Crystal	Symmetry	Case	Functional	Remark	Result
clean monoclinic HfO2(001) slab	-	O atom (in C6H15O3Si; bonded to C and Si) of reacted Si(OEt)4 (split into C6H15O3Si (on Hf and O) and C2H5O (on Hf)), coverage 0.95 per nm²	HSE06 ΔSCF on r2SCAN+rVV10 geometries	its lab check passed, but had no case like this; the surface is metastable, as it has a lower form; other products may be lower	core-level O 1s binding energy (from the vacuum level of the adsorbate-free surface, calibrated to one measured line) 538.64 eV; core-level O 1s binding-energy shift (relative to the substrate's own line) 2.60 eV
amorphous phase of GeO2	-	one Ar atom, at one cell's bottleneck, in a ring of 11 Ge and 11 O atoms, centred 1.79 Å from the nearest atom of the undisturbed glass, closest contact Ar to O 2.65 Å	rev-vdW-DF2 on r2SCAN+rVV10 geometries	not checked against measurements; a learned potential made the glass	barrier to permeation (highest point of the easiest path through the glass, relative to the free gas) 1.76 eV; barrier to diffusion (highest point of the easiest path through the glass, relative to the lowest site) 1.91 eV
acetic acid adsorbed on β-Si3N4(0001) with 6.0 Si-H and 6.0 NH per nm²	-	coverage 0.67 per nm², intact	ωB97M-V//r2SCAN+rVV10	not checked against measurements	adsorption energy (negative if bound) -0.56 eV
Ge(110):H with one H on every top-layer Ge atom, after uptake of 1.5 HCl per nm²	-	removal of one surface atom as GeCl2(g), 1.36 nm² cell	HSE06//r2SCAN+rVV10	not checked against measurements; a rebuilt layer, which a real surface needn't reach; an upper bound	removal energy (at the easiest site found, with any ligands taken from the surface) 3.15 eV
perovskite-phase CaTiO3 with Sr occupying 2 of the Ca sites and Zr occupying 2 of the Ti sites in 8 formula units	-	one quasi-random cell, stress-free, space group Cc	r2SCAN+rVV10	not checked against measurements	effective coordination number of Ca 7.3; largest displacement of Ca from its ideal site 0.49 Å; mean bond length of Ti 1.939 Å; shortest bond of Ti 1.814 Å; effective coordination number of Ti 5.4; largest displacement of Ti from its ideal site 0.19 Å
Sr,Nb co-doped antipolar orthorhombic Pbca HfO2 with 6.25% Sr and 12.5% Nb on the cation sites	-	stress-free, one quasi-random Hf26Nb4Sr2O64 cell	HSE06 on r2SCAN+rVV10 geometries	not checked against measurements	calculated band gap (counting any defect levels) 3.87 eV
wurtzite AlN	-	S-on-N substitution next to the Al vacancy, charge 0, spin 1, about Cs symmetry, nucleus: S with 3 Al at 2.25 Å, part of the defect, 2.98 Å from the atom with the most spin	r2SCAN on HSE06 geometries	the isotropic part lacks core polarization	isotropic ³³S hyperfine coupling a 26.3 MHz; axial ³³S hyperfine coupling b (A∥ = a + 2b) 3.15 MHz
Hf–N bond cleavage in HfF3-NHHf(OH)3 (a cluster model of an oxidized hafnium nitride surface) by HF2⁻ in aqueous solution	-	3 further explicit waters, etchant at 1 mol/L, a path on which the metal first binds the new group	PBE0-D3(BJ)/SMD//B3LYP-D4	this method missed its lab check; includes the metal's uptake of water; the metal may hold too few waters; forms with a further bridge, which can be much lower, were left out	Gibbs energy of the reactant complex relative to the separated reactants (25 °C) -148.5 kJ/mol; Gibbs energy of the first transition state relative to the separated reactants (Hf-F forms, 25 °C) -118.4 kJ/mol; Gibbs energy of the first intermediate relative to the separated reactants (with the bond whole and a new group other than water on the metal, 25 °C) -203.9 kJ/mol; Gibbs energy of the second transition state relative to the separated reactants (Hf-F forms and H transfer, 25 °C) -175.0 kJ/mol; Gibbs energy of the second intermediate relative to the separated reactants (with the bond whole and a new group other than water on the metal, 25 °C) -239.7 kJ/mol; Gibbs energy of the third transition state relative to the separated reactants (Hf-N breaks, 25 °C) -168.7 kJ/mol
reactant complex of the gas-phase abstraction Ir(cod)Cp + CH3 → Ir(cyclo[CH2CH2CHCHCH2CHCHCH])Cp + CH4	-	doublet; cod: 1,5-cyclooctadiene	ωB97X-D3(BJ)	-	C-H distance (bond that the reaction breaks) 1.10 Å; C-H Mayer bond order (bond that the reaction breaks) 0.94; C-H distance (bond that the reaction forms) 3.05 Å; C-H Mayer bond order (bond that the reaction forms) 0.00
Si2N2O	Cmc2_1, orthorhombic	Ge-on-Si substitution, net spin 1 μB at charge -1 and 0 μB at charge -2	DFT-HSE06	one charge is never the lowest (negative U); it has rearranged away from the named sites; the same atoms are lower as another defect; such values missed their lab check	relaxation energy (charge -1, from the geometry of charge -2) 2.29 eV; relaxation energy (charge -2, from the geometry of charge -1) 1.99 eV
amorphous In-Zn mixed oxide with a molar In-to-Zn ratio of 5:1	-	In atom (neighbours O at 2.13, 2.15, 2.16, 2.18, 2.25 and 2.26 Å; nearest metal In at 3.20 Å; 2.8 Å from the defect) at interstitial H (charge +1; as a hydroxyl; nearest metals In at 2.6 Å, In at 2.7 Å, In at 2.8 Å, In at 2.9 Å and In at 3.0 Å)	LAK on r2SCAN geometries	such values missed their lab check, which had only other elements; a learned potential made the glass	quadrupole coupling C_Q of ¹¹⁵In -70 MHz; field-gradient asymmetry η 0.77
•As≡Ga3 center near the interface of HfO2 on GaAs(110)	-	1.2 Å into the GaAs from interface 2, the lower (110) face of GaAs against HfO2, total charge 0, reaction: As• + NH3 → As-NH2 + H	DFT-r2SCAN	one path at one site in one model; the released atom ends up bonded, not free; more than one step, with one saddle converged; not checked against measurements	forward barrier 2.26 eV
amorphous Ga2O3	-	O atom (bonded to 3 Ga; 2.69 Å from the defect) (the lower in coupling of 2 such) at an O vacancy (charge +2; the missing O was bonded to 3 Ga; nearest metals Ga at 1.9 Å, Ga at 2.4 Å, Ga at 2.7 Å, Ga at 3.0 Å and Ga at 3.2 Å)	DFT-r2SCAN	such values missed their lab check; a learned potential made the glass	quadrupole coupling C_Q of ¹⁷O 5.42 MHz; field-gradient asymmetry η 0.23
perovskite BaTiO3 with 4 Na for Ba and 4 Ta for Ti in 8 formula units	-	one quasi-random cell, stress-free, space group Cc, pseudocubic axes a ≤ b ≤ c, single domain at 0 K and fixed strain	DFT (LDA)	the same calculation in r2SCAN+rVV10 missed its lab check; a very soft mode makes the permittivity uncertain along one axis; the cell is polar, so this may be a frozen ferroelectric's response	mean static permittivity 105; static permittivity along a 123; static permittivity along b 96.0; static permittivity along c 96.0
bulk solid FeF3	R-3c	etch reaction FeF3(s) + HBr(g) → FeF2Br(g) + HF(g)	ωB97M-V//r2SCAN+rVV10	only r2SCAN+rVV10 has a lab check's verdict	overall reaction energy per atom removed 2.59 eV
missing O atom with S added, near the boundary of amorphous HfO2 on amorphous In2O3	-	0.0 Å into the amorphous HfO2 from interface 1	DFT-HSE06	one site in one model; a metastable level; the glass itself may hold the carrier; the defect moves or rebonds away from this site; includes a wider rearrangement of the stack; an unsure charge correction; its depth differs with its charge; this method missed its lab check	transition level above valence band of amorphous In2O3 (+5/+4) 0.56 eV